First-principles data

We ran hybrid DFT (HSE06) on the (112̄0) face of NbAu₂Ag (R3m) (5.8 Å film) (remark: doubtful: it includes the strain energy of another functional's geometry) and found that its surface energy σ is 1.26 J/m^2.
When a neutral Hf interstitial in Hf2Ta2C3 (P-1) (35-atom cell) is calculated with DFT (PBEsol) (remark: doubtful: it relaxed to a cell whose proportions differ from the given one's by over 8%), the mean density of states in a window of roughly ±0.4 eV centred on EF is 0.319 states/eV per atom.